First-principles data

Task: estimate the DFT-LDA result for BaSr3Ca2O6 (C2/m) (remark: doubtful).
Answer: hole mass (harmonic mean over directions) 0.764 m_e

Q: What does HSEsol give for Co2CuAl (Fm-3m) (at the lattice parameters of Rh2CuAl)?
A: The density of states within about 0.2 eV of the Fermi level is 0.328 states/eV per atom, the spin polarisation near the Fermi level is -27.82 % and the largest spin moment on one atom is 1.840 μB.

Q: What does r2SCAN+D3(BJ) give for CsNaSe (P-6m2) (on the lattice of CsNaS)?
A: The theoretical smallest direct gap is 2.403 eV.

Q: What does DFT-LDA give for WRu3 (Pm-3m)?
A: The theoretical band gap is 0.00 eV.